With r2SCAN, we obtain for P_i migration in ZrSi2 (space group Cmcm, no. 63) (resting configuration: P on an Si site, Si pushed out, highest-energy saddle for in-plane (010) diffusion, P bonded to 4 Si and 4 Zr, Si atoms shifted from lattice positions) a shortest P-Si distance of 2.57 Å, a shortest P-Zr distance of 2.77 Å and a distance of P from the nearest ideal Si site (a vacated one) of 0.03 Å. Calculations on the V_Ta–P complex in TaSi2 (space group P6_222, no. 180) (P adjacent to 7 Si and 2 Ta) with r2SCAN yield a shortest P-Si distance of 2.31 Å, a shortest P-Ta distance of 2.73 Å and a distance of P from the nearest ideal Ta site (a vacated one) of 0.81 Å.